Task: estimate the HSE06 (partly with r2SCAN force constants) + T-matrix and Boltzmann transport result for Al on Ga's site in beta-Ga2O3 (C2/m) (tetrahedral Ga site, neutral, 1e20 defects/cm³, averaged over directions) (remark: the same calculation in r2SCAN missed its lab check).
Answer: κ_lat at room temperature with boundary scattering (L = 20 nm) 5.40 W m⁻¹ K⁻¹, κ_lat at room temperature with boundary scattering (L = 100 nm) 8.65 W m⁻¹ K⁻¹ and κ_lat at room temperature with boundary scattering (L = 1000 nm) 13.0 W m⁻¹ K⁻¹

Task: estimate the r2SCAN + T-matrix and Boltzmann transport result for nitrogen on the oxygen site in alpha-aluminum(III) oxide (No. 167) (orientationally averaged, +5 charge state, N displaced on relaxation into an interstitial–vacancy-like pair, without phonon–carrier scattering) (remark: this method missed its lab check on dopants that give free carriers; the defect's scattering is probably a little low).
Answer: lattice thermal conductivity at room temperature for a defect concentration of 1 × 10¹⁷ cm⁻³ 39.5 W m⁻¹ K⁻¹, lattice thermal conductivity κL (300 K, 1e18 defects/cm³) 39.2 W m⁻¹ K⁻¹, κph (T = 300 K, n_def = 1 × 10¹⁹ cm⁻³) 36.7 W m⁻¹ K⁻¹, lattice thermal conductivity (LTC) with 1 × 10^20 defects/cm^3 at room temperature 25.4 W m⁻¹ K⁻¹ and phonon thermal conductivity at room temperature and a defect density of 1 × 10²¹ cm⁻³ 11.9 W m⁻¹ K⁻¹

Task: estimate the r2SCAN + T-matrix and Boltzmann transport result for arsenic on the gallium site in IGZO (No. 160) (ordered structure, charge state +2, phonon-carrier scattering neglected, defect concentration 1×10²⁰ cm⁻³, directionally averaged) (remark: this method missed its lab check on dopants that give free carriers; the real, disordered material conducts heat much less well).
Answer: phonon thermal conductivity at room temperature with the defect's mass mismatch but unchanged force constants 24.8 W m⁻¹ K⁻¹

Task: estimate the r2SCAN + T-matrix and Boltzmann transport result for zinc on the silicon site in zincblende carborundum (charge state 0, 2 unpaired spins, defect concentration 1e20 cm⁻³) (remark: this method missed its lab check; leaves out scattering by the defect's spin or reorientation; may not be converged in the phonon mesh; rough, as its spin state depends on the k-points).
Answer: κ_lat at room temperature with boundary scattering (L = 20 nm) 29.0 W m⁻¹ K⁻¹, κ_lat at room temperature with boundary scattering (L = 100 nm) 59.9 W m⁻¹ K⁻¹ and κ_lat at room temperature with boundary scattering (L = 1000 nm) 91.5 W m⁻¹ K⁻¹

Q: What does r2SCAN + T-matrix and Boltzmann transport give for chlorine at an interstitial site in elemental silicon (1×10²⁰ cm⁻³ of defects in the +1 charge state, neglecting phonon-carrier scattering) (remark: this method missed its lab check on dopants that give free carriers; rough, as an atom is too loosely held to be harmonic)?
A: The lattice thermal conductivity κL at room temperature with the defect modeled as a massless force-constant perturbation is 108 W m⁻¹ K⁻¹.

Q: What does HSE06 (partly with r2SCAN force constants) + T-matrix and Boltzmann transport give for hydrogen on the nitrogen site in aluminium nitride (defects of charge +2 at 1×10²⁰ cm⁻³, no scattering by free electrons or holes, mean over crystal directions) (remark: the same calculation in r2SCAN missed its lab check on dopants that give free carriers; the defect's scattering is probably a little low)?
A: The lattice thermal conductivity at room temperature with defect scattering from force-constant changes only is 165 W m⁻¹ K⁻¹.

Q: What does HSE06 (partly with r2SCAN force constants) + T-matrix and Boltzmann transport give for Sn on P's site in zinc-blende AlP (F-43m) (charge -1, no free-carrier scattering, 1e20 defects/cm³) (remark: the same calculation in r2SCAN missed its lab check on dopants that give free carriers; the defect's scattering is probably a little low)?
A: The κ_lat at room temperature with boundary scattering (L = 20 nm) is 10.4 W m⁻¹ K⁻¹, the κ_lat at room temperature with boundary scattering (L = 100 nm) is 19.6 W m⁻¹ K⁻¹ and the κ_lat at room temperature with boundary scattering (L = 1000 nm) is 29.9 W m⁻¹ K⁻¹.

Q: What does HSE06 (partly with r2SCAN force constants) + T-matrix and Boltzmann transport give for lanthanum on the gallium site in gallium mononitride (defect charge q = 0, orientation-averaged) (remark: the same calculation in r2SCAN missed its lab check; from a small supercell, whose images affect the defect strongly)?
A: The lattice thermal conductivity at room temperature for a defect concentration of 1 × 10¹⁷ cm⁻³ is 237 W m⁻¹ K⁻¹, the lattice thermal conductivity κL (300 K, 1e18 defects/cm³) is 226 W m⁻¹ K⁻¹, the κph (T = 300 K, n_def = 1 × 10¹⁹ cm⁻³) is 182 W m⁻¹ K⁻¹, the lattice thermal conductivity (LTC) with 1 × 10^20 defects/cm^3 at room temperature is 92.4 W m⁻¹ K⁻¹ and the phonon thermal conductivity at room temperature and a defect density of 1 × 10²¹ cm⁻³ is 29.2 W m⁻¹ K⁻¹.

Task: estimate the r2SCAN + T-matrix and Boltzmann transport result for tellurium on a lattice site in cubic diamond (carbon) (+2 charge state, excluding phonon scattering by free carriers) (remark: this method missed its lab check on dopants that give free carriers).
Answer: lattice thermal conductivity at room temperature for a defect concentration of 1 × 10¹⁷ cm⁻³ 2310 W m⁻¹ K⁻¹, lattice thermal conductivity κL (300 K, 1e18 defects/cm³) 2120 W m⁻¹ K⁻¹, κph (T = 300 K, n_def = 1 × 10¹⁹ cm⁻³) 1410 W m⁻¹ K⁻¹ and lattice thermal conductivity (LTC) with 1 × 10^20 defects/cm^3 at room temperature 455 W m⁻¹ K⁻¹

Task: estimate the PBEsol (partly with r2SCAN force constants) + T-matrix and Boltzmann transport result for gold on the silicon site in beta-trisilicon tetranitride (q = -3, Au relaxed off-site, no electron–phonon scattering, defect density 1e20 cm⁻³) (remark: the same calculation in r2SCAN missed its lab check on dopants that give free carriers; the defect's scattering is probably a little low; this method makes the pure crystal's conductivity far too high).
Answer: κL (⊥ c, 300 K) 27.1 W m⁻¹ K⁻¹ and lattice thermal conductivity along the c axis at room temperature 49.6 W m⁻¹ K⁻¹

Q: What does PBEsol (partly with r2SCAN force constants) + T-matrix and Boltzmann transport give for boron on the magnesium site in magnesium monoxide (uncharged, unpaired electrons: 1, B shifted off its ideal site, 1E20 defects per cm³) (remark: the same calculation in r2SCAN missed its lab check; leaves out scattering by the defect's spin or reorientation)?
A: The κ_lat at room temperature with boundary scattering (L = 20 nm) is 15.7 W m⁻¹ K⁻¹, the κ_lat at room temperature with boundary scattering (L = 100 nm) is 23.8 W m⁻¹ K⁻¹ and the κ_lat at room temperature with boundary scattering (L = 1000 nm) is 31.8 W m⁻¹ K⁻¹.

Task: estimate the HSE06 (partly with r2SCAN force constants) + T-matrix and Boltzmann transport result for As on O's site in wurtzite ZnO (P63mc) (charge -1, no free-carrier scattering, 1e20 defects/cm³, averaged over directions) (remark: the same calculation in r2SCAN missed its lab check on dopants that give free carriers; the defect's scattering is probably a little low).
Answer: κ_lat at room temperature with boundary scattering (L = 20 nm) 8.73 W m⁻¹ K⁻¹, κ_lat at room temperature with boundary scattering (L = 100 nm) 14.9 W m⁻¹ K⁻¹ and κ_lat at room temperature with boundary scattering (L = 1000 nm) 21.9 W m⁻¹ K⁻¹